First-principles data

1. tetragonal AuCoZr4 (I422): DFT (PBE) a 6.672 Å, cell length c 5.342 Å, mass density 8.669 g/cm3, avg. NN distance rNN 2.785 Å, minimum first-shell coordination distance d_min of Au 2.671 Å, longest Au–neighbour distance in the first coordination sphere 2.841 Å
2. cubic Co (Fm-3m): DFT (PBE) bulk modulus 224 GPa; vs expt.: bulk modulus = 187 GPa (fcc)
3. rhombohedral C2TlV (R3m): revPBE (remark: doubtful: the gap is so narrow that the bands may be inverted) mh* (harmonic average over directions) 0.547 m_e
4. wurtzite GaN, +0.5% biaxial strain in the (0001) plane: DFT (PBEsol) a 3.197 Å, cell length c 5.171 Å, mass density 6.074 g/cm3, avg. NN distance rNN 1.951 Å, minimum first-shell coordination distance d_min of Ga 1.951 Å, longest Ga–neighbour distance in the first coordination sphere 1.954 Å; vs expt.: unstrained GaN (P63mc): density = 6.1 g/cm³ (298 K); unstrained GaN (hexagonal, P63mc): a = 3.189, c = 5.182 Å (300 K)
5. GeRuSe4 (Cmmm): DFT (PBE) V/N 22.6 Å3/atom
6. ReFePtNi (Pmmm): rSCAN (remark: not the ground state) DOS near EF (about ±0.2 eV) 1.004 states/eV per atom, mean Fermi speed 2.879 10⁵ m/s, spin polarization near the Fermi level 19.07 %, largest local spin magnetic moment μ_spin 2.780 μ_B
7. Ni3Al (P-3m1): DFT (PBE) mass density 7.242 g/cm3, avg. NN distance rNN 2.470 Å, a 2.611 Å, cell length c 7.889 Å, avg. NN distance at the Ni site (12 neighbors) 2.550 Å; vs expt.: Ni3Al (Pm-3m): density = 7.5 g/cm³
8. CuAgCl2 (P-4m2), at 1 GPa: DFT (PBEsol) V/N 21.1 Å3/atom
9. hexagonal NTa (P63/mmc): DFT (r2SCAN) DOS near EF (about ±0.2 eV) 0.145 states/eV per atom
10. hexagonal In2SSe (P-6m2): PET-OMat-S+D3(BJ) (machine-learned potential) C44 10.60 GPa
11. trigonal O2Sn (P3221): RPBE+D3 electron effective mass 0.34 m_e; vs expt.: O2Sn (P42/mnm): electron mass = 0.3 m_e (density-of-states)
12. orthorhombic B4VY (Pmmm): PET-OMAD-S (machine-learned potential) Hill-averaged shear modulus GH 146.2 GPa, Hill-averaged Young's modulus 350.1 GPa, νH 0.197, longitudinal wave velocity of the polycrystalline aggregate 8.606 km s⁻¹, transverse wave speed cT in a polycrystalline solid 5.286 km s⁻¹, θD^el 814.9 K